DFT results

V2GeO6 (C2/m, No. 12), (100) slab, 6.9 Å film
functional: DFT-HSE06
ionisation energy: 7.58 eV

Mg-Ga compound MgGa5 (C2/m, No. 12), (100) slab, 9.1 Å film
functional: DFT-HSE06
theoretical band gap E_g: 0.00 eV

CdGa2Se2Te2 (P1)
functional: DFT-HSE06
theoretical max. energy gap near E_F: 2.000 eV
theoretical highest occupied to lowest unoccupied eigenvalue gap: 2.000 eV

scandium zirconium oxide Sc4ZrO (P-1, No. 2), neutral helium at an interstitial site, 36-atom cell
functional: HSE12
DOS within ~0.4 eV of E_F: 0.604 states/eV per atom

LaLu3Te2SeS (Pm)
functional: DFT-PBEsol
longitudinal sound speed in the polycrystalline material: 3.788 km/s
transverse sound velocity v_t of the polycrystalline aggregate: 2.007 km/s
θ_D from elastic constants: 229.6 K

titanium zinc indium oxide Ti4ZnInO2 (P-6m2, No. 187), manganese-on-titanium substitution (site 1 of 2), 1 in 16
functional: DFT-r2SCAN
substitution energy: 1.31 eV

manganese iron fluoride MnFe2F8 (I-42m, No. 121)
functional: HISS
remark: not the ground state
highest spin magnetic moment among all atomic sites: 4.477 μB

Tl2MnSnCl6 (R-3)
functional: DFT (LDA)
remark: not the ground state
orientationally averaged effective hole mass (harmonic average): 0.480 m_0
highest spin magnetic moment among all atomic sites: 4.670 μB